Simulation summary

* Rh<sub>7</sub>In<sub>3</sub> (No. 2), neutral In vacancy defect (VIn) (next to 12 Rh), periodic cell with 30 atoms: r2SCAN+D3(BJ) density of states within about 0.4 eV of the Fermi energy 1.079 states/eV per atom
* TaIrNi<sub>4</sub> (No. 216): MS-PBEl cell volume per atom 11.8 A^3/atom
* D024 TiPd<sub>3</sub>, Au on the Pd site (AuPd) (site 1 of 2), 2.78% Au substitution: HSE06 density of states within about 0.4 eV of the Fermi energy 0.305 states/eV per atom
* CdIn<sub>4</sub>Sb<sub>4</sub>S (No. 160): SevenNet-0 (machine-learned potential) (remark: without LO-TO splitting) highest Γ-point phonon frequency 251 cm-1
* Au<sub>6</sub>CuAl<sub>2</sub> (No. 69): r²SCAN density of states within about 0.4 eV of the Fermi energy 0.285 states/eV per atom
* Nb<sub>4</sub>AsP<sub>3</sub> (No. 8), Te on the As site (TeAs) (site 1 of 2), site fraction 1/4: PET-OMat-S (machine-learned potential) energy of substitution 1.31 eV
* NiSi (nickel monosilicide) (No. 123): PBEsol heat of formation -0.39 eV per atom; vs experiment: NiSi (Pnma): formation enthalpy = -20.6 kcal/mol (298 K)
* Zr3AlS (Cmcm), neutral Zr vacancy (15-fold site), 30-atom cell, from the pure elements: r²SCAN formation energy 2.87 eV
* SrCa<sub>2</sub>Zn<sub>2</sub>Si<sub>2</sub>(11-20) slab (No. 166), slab thickness = 6.3 Å: r²SCAN mean nearest-neighbor separation 2.671 angstrom, slab thickness d between the centres of the outermost atoms 4.694 angstrom, shortest interatomic distance 2.364 angstrom
* Ag2AuCu5 (Cmmm): PET-MAD-S 1.6 (machine-learned potential) cell volume per atom 13.8 A^3/atom
* Cr<sub>4</sub>AuGeC<sub>2</sub> (No. 187): PBEsol elastic tensor component C<sub>33</sub> 353.8 GPa, elastic tensor component C<sub>44</sub> 73.45 GPa, Hill-averaged Poisson ratio 0.325, polycrystalline longitudinal elastic wave velocity v<sub>l</sub> 6.031 km/s, polycrystalline shear wave velocity 3.074 km/s, Debye temperature from elastic constants 459.1 K
* PbCdSTe(11-20) slab (No. 160), slab thickness = 6.3 Å: PBEsol ionisation energy 5.02 eV